crystal & space group & system & functional & remark & result \\
\hline
alpha-La$_2$WO$_6$ & - & - & GGA-PBEsol & - & reciprocal of the direction-averaged inverse hole effective mass 2.464 m₀ \\
Pb5H10N2Te2 & C2/c & at 6 GPa & r2SCAN+rVV10 & - & reciprocal of the direction-averaged inverse hole effective mass 0.282 m₀ \\
C$_3$H$_9$In & P4$_2$/n & under an applied pressure of 1.5 GPa & rVV10 & doubtful & reciprocal of the direction-averaged inverse hole effective mass 1.533 m₀ \\
Ga4Al2P3As3 & Pm & - & GGA-PBEsol & - & reciprocal of the direction-averaged inverse hole effective mass 0.180 m₀ \\
Y2Se3 & R-3 & - & r2SCAN meta-GGA & - & reciprocal of the direction-averaged inverse hole effective mass 0.498 m₀ \\
C$_6$H$_6$INO & P2$_1$ & under an applied pressure of 1 GPa & r2SCAN+rVV10+SOC & - & reciprocal of the direction-averaged inverse hole effective mass 1.548 m₀ \\
LaZrNO$_2$ & Pmma & in the LaTiNO$_2$ lattice & GGA-PBEsol & doubtful & reciprocal of the direction-averaged inverse hole effective mass 0.521 m₀ \\
CdPb$_4$S$_5$ & I4/mmm & under uniaxial strain of +1% in the [100] direction & r2SCAN meta-GGA & - & reciprocal of the direction-averaged inverse hole effective mass 0.259 m₀; E$_{strained}$ − E$_{unstrained}$ 0.458 meV/atom; uniaxial tensile stress (negative in compression) 0.618 GPa \\
ordered Ta$_{0.5}$Nb$_{0.5}$N & Imm2 & - & SCAN & - & reciprocal of the direction-averaged inverse hole effective mass 0.174 m₀ \\
TlMgSbBr6 & P312 & - & GGA-PBEsol & - & reciprocal of the direction-averaged inverse hole effective mass 1.679 m₀ \\
PbC$_2$O$_4$ & C2/c & +1.6% biaxial strain parallel to (010) & r2SCAN+rVV10 & doubtful & reciprocal of the direction-averaged inverse hole effective mass 1.644 m₀ \\
KH$_2$PO$_3$S & Cm & +3% biaxial strain parallel to (001) & DFT-LDA & - & reciprocal of the direction-averaged inverse hole effective mass 7.146 m₀ \\
BaAl$_2$ZrO$_6$ & R32 & - & r2SCAN meta-GGA & - & reciprocal of the direction-averaged inverse hole effective mass 1.052 m₀ \\
Pb$_3$SnMgTe$_5$ & R3m & - & r2SCAN meta-GGA & - & reciprocal of the direction-averaged inverse hole effective mass 0.144 m₀ \\
GeH$_2$Cl$_2$ & C2/m & - & r2SCAN+rVV10 & doubtful & reciprocal of the direction-averaged inverse hole effective mass 3.520 m₀ \\
C$_{20}$H$_{10}$N$_2$ & P$\bar{1}$ & under an applied pressure of 4 GPa & rVV10 & doubtful: the cell isn't fully relaxed & reciprocal of the direction-averaged inverse hole effective mass 2.363 m₀ \\
GaAl$_6$NAs$_6$ & Cm & under uniaxial strain of -2.4% in the [100] direction & r2SCAN meta-GGA & doubtful & reciprocal of the direction-averaged inverse hole effective mass 0.390 m₀ \\
Ti$_3$Ni$_3$PtAs$_4$ & Cm & - & r2SCAN meta-GGA & - & reciprocal of the direction-averaged inverse hole effective mass 1.159 m₀ \\
Ba$_2$SiS$_4$ & Ama2 & in the Sr$_2$SiS$_4$ lattice & GGA-PBEsol & - & reciprocal of the direction-averaged inverse hole effective mass 0.680 m₀ \\
ScInS$_3$ & P2/m & - & mBJ & doubtful & reciprocal of the direction-averaged inverse hole effective mass 1.721 m₀ \\
RbHgTlCl$_6$ & P312 & in the CsHgTlCl$_6$ lattice & r2SCAN+SOC & doubtful & reciprocal of the direction-averaged inverse hole effective mass 5.017 m₀ \\
ScHSSe & Cmc2$_1$ & - & AK13 & - & reciprocal of the direction-averaged inverse hole effective mass 0.702 m₀ \\
Na$_2$ScBiSe$_2$S$_2$ & P2/m & under biaxial strain of +1.5% in the (001) plane, other dimensions fixed & LAK & - & reciprocal of the direction-averaged inverse hole effective mass 0.461 m₀; optical transition energy (median) 4.804 eV \\
C$_{18}$H$_{24}$N$_2$O$_4$ & P$\bar{1}$ & - & GLLB-SC & - & reciprocal of the direction-averaged inverse hole effective mass 2.028 m₀ \\
GdOH & R$\bar{3}$m & - & GAM & - & reciprocal of the direction-averaged inverse hole effective mass 0.928 m₀; modulus of rigidity (Hill average) 51.56 GPa; E$_{VRH}$ 130.5 GPa; C11 176.9 GPa; C12 71.06 GPa; C13 51.92 GPa \\
C2H8MgN2O4Se2 & P21/c & at 8 GPa & rVV10 & doubtful & reciprocal of the direction-averaged inverse hole effective mass 5.826 m₀ \\
Sn$_2$H$_2$Cl$_4$ & P2$_1$/c & - & DFT-LDA & doubtful: it relaxed to a cell whose proportions differ from the given one's by over 8% & reciprocal of the direction-averaged inverse hole effective mass 1.056 m₀ \\
Zn$_4$SSe$_2$Te & Pmm2 & under an applied pressure of 2 GPa & mBJ & doubtful & reciprocal of the direction-averaged inverse hole effective mass 0.511 m₀ \\
Cs6RbKCu4P4 & Cm & - & GGA-PBEsol & - & reciprocal of the direction-averaged inverse hole effective mass 1.073 m₀ \\
PtS & P4$_2$/mmc & -1.5% biaxial strain parallel to (001) & DFT-LDA & doubtful: the gap is so narrow that the bands may be inverted & reciprocal of the direction-averaged inverse hole effective mass 0.281 m₀ \\
BaPbAl4Se4Te4 & C222 & - & N12 & - & reciprocal of the direction-averaged inverse hole effective mass 0.499 m₀; optical transition energy (median) 4.390 eV \\
C$_4$OS$_5$ & Pc & under an applied pressure of 2 GPa & r2SCAN+D4 & - & reciprocal of the direction-averaged inverse hole effective mass 1.563 m₀ \\